interphase-boundary diffusion of C along coincidence-matched Cu(111)/Ta-terminated WC-prototype TaN(0001), 4:3 coincidence cell, rotation angle 30°, TaN strained by -0.6% and -0.6% by PBEsol (remark: the same calculation in r2SCAN missed its lab check; an idealized interface; some host atoms leave their sites in the lowest form) => diffusion activation energy along [-101], including any defect formation 0.39 eV, diffusion activation energy along [1-21], including any defect formation 0.39 eV, activation energy difference relative to bulk diffusion, along the easiest direction -0.81 eV, segregation-corrected activation energy difference, Q_gb + E_seg − Q_bulk (easiest direction) -2.76 eV
Al7BN8 (space group Cm), Ag substituting for Al, atomically ordered alloy, substitution at the 4b Wyckoff site, 4 neighbouring N atoms, average site–N distance 1.90 Å by HSE06 => shortest Ag–N bond length, q = -1 2.12 angstrom, Ag off-site displacement, q = -1 0.25 angstrom, shortest Ag–N bond length, q = -2 2.18 angstrom, Ag off-site displacement, q = -2 0.25 angstrom
InP (space group F-43m), P vacancy at the In core of the Lomer edge dislocation, Burgers vector 1/2⟨110⟩, line along ⟨110⟩, glide plane (001), core structure: 5/7 ring, one defect per 16.7 Å of line by HSE06 on r2SCAN geometries (remark: the same calculation in r2SCAN missed its lab check in Si; includes the potential of a charged line, which depends on the cell; the crystal between the cell's cores is strongly sheared) => segregation energy to the dislocation with E_F at VBM + 0.59 eV, sign chosen so that positive means attraction 2.05 eV, segregation energy to the dislocation with E_F at VBM + 0.91 eV, sign chosen so that positive means attraction 2.05 eV
one He atom on free-standing monolayer 1H-MoS2 with a vacancy of one Mo and all its six S neighbours, at the transition state for passing through by r2SCAN+rVV10 => highest harmonic vibrational frequency of the guest (sheet fixed) 231 cm^-1, guest harmonic frequency ω (mode 2 in descending order, sheet held rigid) 223 cm^-1
In-Ga-O in the amorphous phase (In:Ga at. ratio 1:2), O atom (bonded to 3 Ga; 2.56 Å from the defect) at an O vacancy (charge +2; the missing O was bonded to 2 In and 1 Ga; nearest metals Ga at 2.0 Å, In at 2.1 Å, In at 2.5 Å, In at 3.0 Å and In at 3.2 Å) by HSE06 on r2SCAN geometries (remark: such values missed their lab check; a learned potential made the glass) => oxygen-17 quadrupolar coupling C_Q 5.38 MHz
otherwise H-covered Ge(001)-2×1, reaction F* + H* → HF(g) (recombinative desorption) at neighbouring atoms of two dimers in one row (Ge-F and Ge-H), 2.56 nm² cell by RPBE//r2SCAN+rVV10 (remark: not checked against measurements) => reaction energy ΔE_r to the isolated products 1.41 eV, reaction energy to the adsorbed products, before desorption 1.30 eV, product desorption energy 0.11 eV
abstraction reaction SiH(CH3)3 + CH3 → Si(CH3)3 + CH4 in the gas phase by r2SCAN-D4//ωB97X-D3(BJ) => ΔH_r(T = 298 K) -42.8 kJ/mol
InGaZnO4 (space group P2/m), Mg substituting for Zn neighboring the In vacancy, with an ordered cation distribution, In sublattice site surrounded by 6 O at 2.19 Å on average, net spin moment 2 μB when the charge is -1 and 1 μB when it is -2 by r2SCAN (remark: the same atoms are lower as another defect; such energies were too low in their lab check) => vertical emission energy for recombination of a conduction band electron with the defect in charge state -1 0.83 eV, vertical hole photoionization energy of the defect in charge state -1 0.96 eV
•N≡Ga3 dangling bond with an added F, near the interface of Al2O3 on GaN(0001), d = 1.3 Å into GaN, interface 2: N-polar GaN(000-1)/Al2O3 by r2SCAN (remark: one site in one model; the site was built around H, so may be tight; a lower structure may be missing; the passivant doesn't stay bonded at the defect; the defect moves or rebonds away from this site; its depth differs with its charge; not checked against measurements) => F removal energy referenced to the free atom at E_F = E_v + E_g of GaN (positive if bound) 3.74 eV
C (space group Fd-3m), substitutional Be, charge 0, spin 1, about Cs symmetry, nucleus: C with 4 C at 1.54 Å, 4.45 Å from the atom with the most spin, mean of 2 alike by DD-PBE0 on HSE06 geometries => ¹³C isotropic hyperfine parameter a_iso 4.04 MHz, ¹³C anisotropic hyperfine parameter b (A∥ = a + 2b) 1.43 MHz, net unpaired spin inside the atomic Voronoi polyhedron 0.019 electrons
AlF3/α-AlF3(01-12) with one AlF3 unit added, reaction Al(CF3COO)* + F* + CF3COOH(g) → Al(CF3COO)2* + HF(g) at the added Al atom (originally bonded to 5 F), A = 1.92 nm² per surface cell by HSE06-D3(BJ)//r2SCAN+rVV10 (remark: not checked against measurements; a state may be metastable) => ΔE_rxn for the ligand-uptake step -0.73 eV
amorphous In2O3, O atom (bonded to 4 In at 2.13 to 2.41 Å), defect-free, quenched sample 6 by r2SCAN with semicore states (remark: such values missed their lab check; a learned potential made the glass) => oxygen-17 quadrupolar coupling C_Q 2.65 MHz
Ga-Zn-O in the amorphous phase (Ga:Zn at. ratio 1:1), Zn atom (bonded to 4 O; 3.60 Å from the defect) at interstitial H (charge -1; as a hydroxyl; nearest metals Zn at 2.4 Å, Ga at 2.5 Å, Ga at 2.6 Å, Zn at 2.6 Å and Ga at 2.9 Å) by r2SCAN (remark: not checked against measurements; a learned potential made the glass; metals trap two of the electrons; without the cell's charged background, about 0.2 eV higher per unit of positive charge; with the core hole its sign may differ) => Zn 1s binding energy shift without final-state effects, relative to the Zn average in the defect-free film -0.05 eV, initial-state Zn 1s core-level shift (CLS) from the same atom's binding energy in the pristine structure -0.10 eV
interstitial O near the a-La2O3/a-SiO2 interface, on the a-La2O3 side, 1.8 Å from interface 1, bonds to La: 4 at charge +2, 4 at charge -2 by HSE06 (remark: one site in one model; the defect moves or rebonds away from this site) => net magnetic moment (spin only) in charge state -2 0.00 μB, shortest bond length of the O atom, to La, charge state -2 2.314 angstrom, atomic charge of O in the intrinsic atomic orbital basis, charge state -2 -0.73 e
amorphous indium gallium zinc oxide with an atomic ratio of In:Ga:Zn = 1:1:4, O atom (bonded to 1 In, 1 Ga and 1 Zn; to 1 In, 2 Ga and 1 Zn without the defect; 2.70 Å from the defect) at an O vacancy (charge 0; the missing O was bonded to 1 In and 2 Zn; nearest metals Zn at 1.6 Å, Zn at 1.7 Å, In at 1.8 Å, Zn at 2.8 Å and In at 3.0 Å) by HSE06 on r2SCAN geometries (remark: such values missed their lab check; a learned potential made the glass) => oxygen-17 quadrupolar coupling C_Q 4.36 MHz
single Si atom adsorbed on monolayer MoSe2 by transition-state theory on r2SCAN+rVV10 (remark: this method missed its lab check on barriers; the search for paths was incomplete; functionals disagree on its spin) => per-path rate constant for hopping in the lowest-barrier direction at 25 °C 3.5e+08 s⁻¹, per-path rate constant for hopping in the lowest-barrier direction at 100 °C 1.7e+09 s⁻¹, per-path rate constant for hopping in the lowest-barrier direction at 250 °C 1e+10 s⁻¹, per-path rate constant for hopping in the lowest-barrier direction at 400 °C 2.9e+10 s⁻¹
Cu (space group Fm-3m), interstitial O paired with Co substituting for Cu, separated by 3.14 Å, 3 host atoms adjacent to both, 6 Cu around O, 108-site supercell by PBEsol on rescaled r2SCAN geometries (remark: not checked against measurements) => binding energy (positive for attraction) -0.098 eV
GeO2/Ge(001) stack, O atom (bonded to 2 Ge at 1.74 to 1.77 Å with an angle of 129°; 4.2 Å from the defect's centre; at the interface) at a Ge dangling bond (backed by three Ge) (charge -1; 1.1 Å into the Ge from the interface) in a stack by r2SCAN ΔSCF on HSE06 geometries (remark: atoms' shifts narrowly missed their lab check; one small model of the interface) => core-level shift (CLS) of O 1s from its mean binding energy inside the pristine (defect-free) amorphous GeO2 -0.97 eV
alpha-Al2O3 (space group R-3c), Cl on O's site next to F on O's site, charge -2, atom: Cl with 4 Al at 2.19 to 2.48 Å, 1 F at 2.34 Å and 5 O at 2.69 to 2.71 Å, part of the defect by PBEsol ΔSCF on r2SCAN geometries (remark: such values missed their lab check, which had only other elements) => ΔE_B(Cl 2p) relative to Cl_O (q = +1) -2.13 eV
CNH2(a) → CNH(a) + H(a) on the Al-terminated (100) face of NiAl by harmonic transition-state theory on r2SCAN+rVV10//rev-vdW-DF2 (remark: the same calculation in rev-vdW-DF2 missed its lab check on barriers) => log10 k_f(200 °C) in s⁻¹ 2.7, log10 k_f(300 °C) in s⁻¹ 4.6, log10 k_f(400 °C) in s⁻¹ 5.8, log10 of the reverse rate coefficient in s⁻¹ per surface site at 300 °C, for unit coverages of the reacting species -5.2
monoclinic HfO2 (space group P21/c), Mg substituting for Hf neighboring the Cu interstitial, charge +2, spin 1/2, about C1 symmetry, nucleus: Cu with 4 O at 1.81 to 1.84 Å, 1 Mg at 2.49 Å and 1 Hf at 2.65 Å, part of the defect, 3.57 Å from the atom with the most spin by DD-PBE0 on HSE06 geometries (remark: transition-metal guests' couplings missed their lab check) => Fermi contact contribution to the ⁶³Cu hyperfine coupling -6.78 MHz, ⁶³Cu anisotropic hyperfine constant b (A∥ = a + 2b) -0.55 MHz
Pd substituting for one Si atom at a depth of 3.1 Å in Si-terminated PtSi(011), lattice constants ordered b < a < c by BEEF-vdW on rescaled rev-vdW-DF2 geometries (remark: the same calculation in rev-vdW-DF2 missed its lab check on pure metals) => substitution energy of Pd for Si relative to bulk Pd and bulk Si 0.84 eV, ΔE_seg (this site minus the equivalent site at 5.1 Å depth) 0.01 eV
polar orthorhombic (Pca21) Hf0.5Zr0.5O2 with Ga on 12.5% of the cation sites and compensating vacancies on 3.12% of the O sites, (001) film at +2% biaxial strain, one quasi-random Hf14Zr14Ga4O62 cell, lowest unconstrained path found for polarization reversal in 32 formula units by HSE06 on r2SCAN+rVV10 geometries (remark: the polar phase is strongly distorted) => calculated energy gap (at the transition state) 5.43 eV
beta-Ga2O3 (space group C2/m), Be on Ga's site next to Zn on Ga's site, in its lowest form at each charge by DD-r2SCAN (remark: the pair may not be bound; not checked against measurements) => algebraically smallest eigenvalue of P_ij, the elastic dipole tensor, in the -2 charge state with E_F at the valence-band edge (positive if the crystal expands) -5.0 eV, middle eigenvalue of the elastic dipole tensor, charge state -2, E_F at the valence band maximum (positive for lattice expansion) -2.8 eV, largest elastic dipole eigenvalue at charge -2, Fermi energy at the valence-band maximum (positive if the lattice expands) -1.5 eV
hydroxylated (0001) slab of wurtzite ZnO (bridging OH: 5.6 nm⁻²), surface Zn atom (bonded to 4 O; 1.3 Å below the adsorbate-free surface's top heavy atom) beside adsorbed atomic O, at a coverage of 0.92/nm² by r2SCAN ΔSCF on r2SCAN+rVV10 geometries (remark: the slab has an unscreened polarization field; the slab's own field lowers the top's lines by roughly 0.2 eV against the substrate's; a bond of the surface opens) => Zn 2p3/2 core-level shift with respect to the substrate line 0.72 eV, initial-state contribution to the Zn 2p3/2 core-level shift relative to the substrate peak 0.50 eV
C2H2* → 2 CH* on Co/Si-terminated CoSi2(110) by rev-vdW-DF2 => d(C–C) at the saddle point for the bond being cleaved 2.54 angstrom, magnitude of the TS imaginary frequency with the slab atoms held fixed 290 cm^-1, transition-state net Bader charge of the adsorbate -2.77 e, zero-point energy correction to the forward activation energy -0.11 eV
(100) facet of LiF, ligand transfer F* + SiCl4 → Cl* + SiFCl3, which hands Cl to a top Li atom (originally bonded to 5 F), A = 1.18 nm² per surface cell by HSE06-D3(BJ)//r2SCAN+rVV10 (remark: r2SCAN+rVV10 missed its lab check on barriers; a higher saddle may lie on the way; a lower path may exist; the saddle covers only a later part of the step) => energy barrier from the adsorbed state 0.93 eV, TS energy relative to separated reactants 0.28 eV, overall barrier including desorption (largest rise from any state to a later one) 0.93 eV
reaction ZrCp2Cl2* → ZrCp2Cl* + Cl* on Si-terminated ZrSi2(021) (axes c < a < b) by rev-vdW-DF2 (remark: DFT didn't follow the whole path) => stretched Zr-Cl bond length in the TS geometry (bond breaking) 3.29 angstrom, magnitude of the TS imaginary frequency with the slab atoms held fixed 83 cm^-1, transition-state net Bader charge of the adsorbate -0.35 e, zero-point energy correction to the forward activation energy -0.02 eV
In-Ga-O in the amorphous phase (In:Ga at. ratio 1:1), O atom (bonded to 2 In and 2 Ga; 2.65 Å from the defect) at an O vacancy with one H 4.3 Å away (charge -1; as H on metal; the missing O was bonded to 1 In and 2 Ga; the metals nearest to the vacant site are Ga at 1.6 Å, Ga at 1.7 Å, In at 1.8 Å, Ga at 2.7 Å and Ga at 4.2 Å) by r2SCAN (remark: not checked against measurements; a learned potential made the glass; metals trap two of the electrons, and in HSE06 such forms are almost never as stable as charge +1; without the cell's charged background, about 0.2 eV higher per unit of positive charge; with the core hole its sign may differ) => O 1s binding energy shift without final-state effects, relative to the O average in the defect-free film 0.72 eV, initial-state O 1s core-level shift (CLS) from the same atom's binding energy in the pristine structure 0.04 eV
gaseous CH3CHFCH3, name: 2-fluoropropane by binary-encounter-Bethe (BEB) theory on G0W0 levels//ωB97X-D3(BJ) (remark: this method missed its lab check) => total electron ionization (EI) cross-section maximum 9.35 Å²
the second transition state in the aqueous cleavage of the Si-O bond of Si(CH3)F2-OSiH3 (a cluster model of a low-k organosilicate) by acid hydrolysis with H3O⁺, 3 further explicit waters, etchant at 1 mol/L, associative path; at this point: H transfer by ωB97M-V/SMD//B3LYP-D4 => WBI of the Si–O bond to the leaving group 0.46, partial charge on the central Si from IAO population analysis 1.90 e, intrinsic atomic orbital (IAO) charge of the departing oxygen -0.94 e
AlAs (space group F-43m), Be_Al substitutional defect in the Al core of a 60° full dislocation, Burgers vector 1/2⟨110⟩, line along ⟨110⟩, glide plane (111), core structure: glide set, with a 5/7 ring and a single period, one defect per 16.1 Å of line by HSE06 on r2SCAN geometries (remark: not checked against measurements) => most stable charge state at the dislocation core with the Fermi level at mid-gap -1 e, most stable charge state in the bulk with the Fermi level at mid-gap -1 e